Simulation summary

* amorphous InGaZnO4, O atom (bonded to 1 In and 2 Ga; 3.87 Å from the defect) at an O vacancy (charge +2; the missing O was bonded to 3 In and 1 Zn; nearest metals Zn at 1.7 Å, In at 2.2 Å, In at 2.3 Å, Ga at 3.1 Å and Ga at 3.3 Å): HSE06 on r²SCAN geometries (remark: such values missed their lab check; a learned potential made the glass; includes a lasting rearrangement of the glass) C_Q (e²qQ/h) of ¹⁷O 4.13 MHz